O vacancy with added H near the amorphous Al2O3/amorphous InGa3Zn2O8 interface, depth in a-Al2O3 = 5.2 Å, relative to interface 1 | r²SCAN (remark: one site in one model; a lower structure may be missing; the passivant doesn't stay bonded at the defect; not checked against measurements) | H binding energy relative to interstitial H 4.1 Å into a-Al2O3, positive if bound, EF at the VBM of a-InGa3Zn2O8 0.16 eV | Eb (positive if bound) vs. interstitial H 4.1 Å into amorphous Al2O3, EF at mid-gap of amorphous InGa3Zn2O8 0.16 eV